compound & symmetry & case & method & remark & result & observed \\
\hline
rhombohedral ordered CdS$_{0.5}$Se$_{0.5}$ & #160 & phosphorus on the sulfur site, 1 out of 7 & SevenNet-0 (machine-learned potential) & - & substitution energy 1.5 eV & - \\
monoclinic ordered Hf$_{0.5}$Ti$_{0.5}$N (010) & #12 & 7.7 Å thin film & DFT (LDA) & - & work function 3.7 eV & - \\
theta-Al2O3 & C2/m & - & PBE+D3 & - & calculated widest gap near the Fermi level 4.587 eV; calculated gap between filled and empty levels 4.587 eV & band gap = 7.4 eV (θ) \\
rhombohedral ordered Sn$_{0.25}$Ge$_{0.625}$Si$_{0.125}$ & #160 & neutral germanium-on-tin antisite defect (next to 1 Ge and 3 Sn), 32-atom supercell & DFT-PBEsol & - & density of states within about 0.4 eV of the Fermi level 0.127 states/eV per atom & - \\
galena (PbS) & Fm-3m & (001) surface, 17.7 Å film & MACE-MPA-0 (machine-learned potential) & - & surface energy 0.2 J/m2 & - \\
orthorhombic ordered Ga$_{0.4}$Al$_{0.6}$P$_{0.4}$As$_{0.6}$ (100) & #44 & 6.0 Å thin film & DFT-PBE & - & ionization energy 5.3 eV & - \\
rhombohedral Ag (11-20) & #166 & 5.7 Å thin film & DFT-PBEsol & - & mean distance to the nearest neighbour 2.759 Å; distance between the film's outermost nuclei 4.082 Å; shortest distance between two atoms 2.754 Å & - \\
TiN (110) & - & 7.4 Å thin film & DFT-r2SCAN & - & work function 2.9 eV & TiN (Fm-3m): work function = 3.75 eV \\
orthorhombic ordered Sc$_{0.5}$In$_{0.5}$N & #25 & - & DFT-HSE06 & - & calculated widest gap near the Fermi level 2.522 eV; calculated gap between filled and empty levels 2.522 eV & - \\
monoclinic SnGeSi (100) & #12 & H-capped slab of thickness 12.4 Å & DFT (LDA) & - & electron affinity 4.2 eV & - \\
rhombohedral ordered AlP$_{0.5}$As$_{0.5}$ & #160 & neutral vacant arsenic site, +1.2% biaxial strain in the (0001) plane (cubic {111}), 52-atom supercell, referenced to the pure elements & rSCAN & doubtful: it includes the strain energy of another functional's geometry & defect formation energy 4.7 eV & - \\
NaCl-type InP & - & neutral indium-on-phosphorus antisite defect, 32-atom cell, In-rich growth conditions & PET-OMAD-S (machine-learned potential) & - & defect formation energy 0.6 eV & - \\